First-principles data

formula	case	theory	remark	result
N vacancy with added H and F near the interface of Si3N4 on Si(001)	Si side of interface 1, d = 0.1 Å	r2SCAN meta-GGA	one site in one model; not checked against measurements	passivation energy relative to free H and F atoms (positive for binding), charge state +1 unchanged 9.00 eV; passivation energy relative to free H and F atoms (positive for binding), charge state 0 unchanged 8.74 eV; passivation energy relative to free H and F atoms (positive for binding), charge state -1 unchanged 8.28 eV; binding energy (positive if bound) relative to a free H atom and a free F atom (Fermi level at the VBM of Si) 9.00 eV; binding energy (positive if bound) relative to a free H atom and a free F atom (Fermi level at mid-gap of Si) 8.74 eV; binding energy (positive if bound) relative to a free H atom and a free F atom (Fermi level at the CBM of Si) 8.53 eV
O vacancy with added H and F near the interface of Si4O5N2 on Si(001)	in the amorphous Si$_4$O$_5$N$_2$, 0.3 Å away from interface 1	r2SCAN meta-GGA	one site in one model; its depth differs with its charge; not checked against measurements	passivation energy relative to free H and F atoms (positive for binding), charge state 0 unchanged 7.97 eV; binding energy (positive if bound) relative to a free H atom and a free F atom (Fermi level at the VBM of Si) 7.97 eV; binding energy (positive if bound) relative to a free H atom and a free F atom (Fermi level at mid-gap of Si) 7.97 eV; binding energy (positive if bound) relative to a free H atom and a free F atom (Fermi level at the CBM of Si) 7.97 eV
an O vacancy with added H and F near the interface of HfO2/SiO2 on Si0.75Ge0.25(001) strained to Si	0.1 Å into the amorphous SiO2 from interface 1, the upper (001) face of Si0.75Ge0.25 against SiO2	HISS	one site in one model; not checked against measurements	passivation energy relative to free H and F atoms (positive for binding), charge state 0 unchanged 7.31 eV; binding energy (positive if bound) relative to a free H atom and a free F atom (Fermi level at the VBM of Si0.75Ge0.25) 7.31 eV; binding energy (positive if bound) relative to a free H atom and a free F atom (Fermi level at mid-gap of Si0.75Ge0.25) 7.31 eV; binding energy (positive if bound) relative to a free H atom and a free F atom (Fermi level at the CBM of Si0.75Ge0.25) 7.31 eV